Simulation summary

Q: What does r2SCAN + T-matrix give for a Hg atom occupying a Ga lattice site in wurtzite GaN (P6_3mc) (q = -1) (remark: not checked against measurements; the defect's scattering is probably a little low; a weak resonance can come from the cell's size)?
A: The resonance frequency for phonon scattering is 2.0 THz.

Task: estimate the HSE06 on r2SCAN geometries result for a Ga atom (bonded to 5 O at 1.89 to 2.03 Å) in amorphous In-Ga-Zn oxide (In:Ga:Zn = 4:2:3) (defect-free, quenched sample 3) (remark: such values missed their lab check; a learned potential made the glass).
Answer: NQCC C_Q for Ga-71 13.9 MHz

Q: What does rev-vdW-DF2 give for MoH2(cyclo[CCHCHCHCH])Cp adsorbed on Si-terminated Mo3Si(110)?
A: The longest C–C bond in the adsorbed species is 1.49 Å and the maximum Mo–H bond distance in the adsorbate is 1.82 Å.

Q: What does r2SCAN give for an H atom (neighbours Ga at 1.60 Å (which has 3 O), In at 2.14 Å (5 O); nearest O at 2.54 and 2.58 Å) at interstitial H (charge -1; as H on metal; nearest metals Ga at 1.6 Å, In at 2.1 Å, Ga at 2.9 Å, Ga at 3.3 Å and Ga at 3.7 Å) in amorphous InGaZnO_x (In/Ga/Zn molar ratio 2/1/1) (remark: such values missed their lab check, which had only other elements; a learned potential made the glass; usually not the lowest form at this charge; includes a lasting rearrangement of the glass)?
A: The ²H quadrupole coupling constant C_Q is 0.065 MHz and the η_Q is 0.29.